Computed values

Ni7Pt5 (space group C2/m) was studied in r²SCAN, where its Ni 3d partial density of states at the Fermi level per eV per Ni atom equals 0.94 and its Pt 5d partial density of states at the Fermi level per eV per Pt atom equals 0.47.

Within r²SCAN, Ir₂Zr₆N (space group P2₁/c, No. 14) is found to have a Zr 4d partial density of states at the Fermi level per eV per Zr atom of 0.77, an Ir 5d partial density of states at the Fermi level per eV per Ir atom of 0.33 and a N 2p partial density of states at the Fermi level per eV per N atom of 0.056.

Within r²SCAN, MgCuZn (space group P-4m2) is found to have a Cu 3d partial density of states at the Fermi level per eV per Cu atom of 0.064 and a Zn 3d partial density of states at the Fermi level per eV per Zn atom of 0.005.

Au₂La₆C (space group P2₁/c, No. 14) was studied in r²SCAN, where its La 5d partial density of states at the Fermi level per eV per La atom equals 0.94, its La 4f partial density of states at the Fermi level per eV per La atom equals 0.089, its Au 5d partial density of states at the Fermi level per eV per Au atom equals 0.061 and its C 2p partial density of states at the Fermi level per eV per C atom equals 0.21.

Ga₃RhBa₃ (space group C2/m, No. 12) was studied in r²SCAN, where its Ba 5d partial density of states at the Fermi level per eV per Ba atom equals 0.53, its Rh 4d partial density of states at the Fermi level per eV per Rh atom equals 0.52, its Ga 4s partial density of states at the Fermi level per eV per Ga atom equals 0.031 and its Ga 4p partial density of states at the Fermi level per eV per Ga atom equals 0.64.

Within r²SCAN, CoCr₃B₃ (space group Cmcm, No. 63) is found to have a Cr 3d partial density of states at the Fermi level per eV per Cr atom of 0.80, a Co 3d partial density of states at the Fermi level per eV per Co atom of 0.77 and a B 2p partial density of states at the Fermi level per eV per B atom of 0.079.

Cr₂ScMnSe₆ (space group R3, No. 146) was studied in r²SCAN, where its Mn 3d partial density of states at the Fermi level per eV per Mn atom equals 0.57, its Sc 3d partial density of states at the Fermi level per eV per Sc atom equals 0.18, its Cr 3d partial density of states at the Fermi level per eV per Cr atom equals 0.29 and its Se 4p partial density of states at the Fermi level per eV per Se atom equals 0.36.

VMnSb (space group F-43m) was studied in r²SCAN, where its V 3d partial density of states at the Fermi level per eV per V atom equals 0.63, its Mn 3d partial density of states at the Fermi level per eV per Mn atom equals 0.39, its Sb 5s partial density of states at the Fermi level per eV per Sb atom equals 0.007 and its Sb 5p partial density of states at the Fermi level per eV per Sb atom equals 0.12.